First-principles data

At the r2SCAN level, BN: monolayer hexagonal BN with 2 O added, and 1 B and 2 N removed, structure 708622 shows an energy relative to the starting structure of -3.07 eV. According to LDA (charged gate), CN|Si1Ge1|F at −3% strain with 20×10¹² holes per cm² has an energy-gap Stark shift of -62 meV. According to r2SCAN, a neutral O vacancy defect (VO) in Sr2GaNbO6 in #87 (O-rich growth conditions) has a ΔE_f of 5.87 eV. According to HSE06, La5Si3N9 in Cmce has a calculated minimum vertical gap between the valence and conduction bands of 2.92 eV. According to r2SCAN, Na3ZnAlO4 in I222 has a volumetric mass density of 2.90 g/cm3 and a cohesion energy of 4.21 eV per atom. According to r2SCAN, LaIrGaSn2 in #129 has a volumetric mass density of 9.04 g/cm3, a cohesion energy of 4.70 eV per atom and an electronic density of states at the Fermi level N(E_F) of 0.378 per eV per atom. According to PBE, the (10-14) facet of BaTaN2 in #166 has a work function of 1.66 eV. According to r2SCAN, Ca4SiP4 in #218 has a magnetization M of 0.00 μ_B/atom.